Calculated properties

compound, case, method, remark, result
"hydroxylated α-cristobalite SiO2(101) (single silanols, 4.9 OH/nm²)", "reaction O-Ti(OMe)3* + H2O → O-Ti(OH)(OMe)2* + MeOH (co-reactant's ligand exchange; following O-H* + Ti(OMe)4 → O-Ti(OMe)3* + MeOH; the grafted Ti is bonded to one O and one OH of the surface), in-plane supercell area of 1.63 nm²", r2SCAN+rVV10, charges from the smooth valence density, net charge on the reacting Ti atom from Bader analysis of the transition state 2.29 e
adsorbate-free anatase TiO2(101), "ligand transfer O* + MoF6 → O-MoF5* + F*, which hands F to a top Ti atom (originally bonded to 5 O), surface area of 1.55 nm² per cell", r2SCAN+rVV10, -, Bader atomic charge of the reacting titanium atom in the transition-state structure 2.33 e; Bader atomic charge of the reacting oxygen atom in the transition-state structure -1.08 e; Bader atomic charge of the reacting molybdenum atom in the transition-state structure 3.23 e; Bader atomic charge of the reacting fluorine atom in the transition-state structure -0.64 e
"TiN(100) surface, no adsorbates or surface termination groups", "reaction CCTBA → CO* + C11H10Co2O5* (dissociative adsorption), A = 1.16 nm² per surface cell", r2SCAN+rVV10, -, "q_B(reacting Ti, TS) 1.88 e; q_B(reacting N, TS) -1.71 e; q_B(reacting Co, TS) 0.58 e; q_B(reacting C, TS) 0.78 e"
clean Pt(111), "reaction TiCl3* → TiCl2* + Cl* (further dissociation; following TiCl4 → TiCl3* + Cl*; the grafted Ti is bonded to three Pt of the surface), A = 1.07 nm² per surface cell", r2SCAN+rVV10, its electronic state is in doubt; the saddle covers only part of the step; the saddle may be that of another motion, "q_B(reacting Ti, TS) 1.80 e; q_B(reacting Cl, TS) -0.38 e"
hydroxylated (0001) slab of hexagonal La2O3 bearing 10.0 OH per square nanometer of surface, "reaction O-H* + TiCl4 → O-TiCl3* + HCl (first ligand exchange), A = 1.20 nm² per surface cell", r2SCAN+rVV10, the saddle covers only part of the step, "q_B(reacting Ti, TS) 2.08 e; q_B(reacting Cl, TS) -0.76 e"